Calculated properties

formula & space group & system & theory & remark & result \\
\hline
monoclinic C4O6 & P2_1/c, #14 & - & rVV10 & - & average distance from the O site to its first coordination shell 1.352 angstrom \\
tetragonal Al2S2Se & I4_1md, #109 & - & PBEsol & - & lowest optical-branch frequency at the BZ center (negative for an imaginary mode) 58.43 cm-1; orientationally averaged electronic relative permittivity ε_r,∞ 4.910; average lattice thermal conductivity at 300 K 3.631 W/(m K); κ_lat ⊥ c at 300 K 3.604 W/(m K); c-axis phonon thermal conductivity κ_ph at T = 300 K 3.683 W/(m K); isotopically pure lattice thermal conductivity κ_pure at 300 K, averaged over x, y and z 3.669 W/(m K) \\
Ca2PtGaN & P4/mmm & - & r²SCAN & - & ρ_calc 6.195 g cm⁻³; mean nearest-neighbor separation 2.404 angstrom; lattice parameter a 4.972 angstrom; lattice parameter c 3.891 angstrom; Pt-site bond length averaged over the 2 nearest neighbours 1.946 angstrom \\
monoclinic Nb6Cr & C2/m, #12 & +0.5% strain applied along the [100] axis & SevenNet-l3i5 (machine-learned potential) & without LO-TO splitting & highest optical phonon frequency at Γ 230 cm-1 \\